First-principles data

According to r2SCAN+rVV10, MoO2Cl2 adsorbed on a full inhibitor layer of ethanol (bound by EtOH + OH* → C2H5O* + H2O; 4.5 per nm²) on hydroxylated (-111) surface of monoclinic ZrO2, with 4.5 bridging OH groups per nm² (in-plane cell area 1.33 nm²) has a d(Cl_ads–Zr_surf), shortest of 2.68 Å, a d(O_ads–Zr_surf), shortest of 2.25 Å, a d(Mo_ads–O_surf), shortest of 2.01 Å, a Mo height of the precursor above the pristine layer's top heavy atom of -1.4 Å and a Bader charge of the adsorbate of -0.29 e.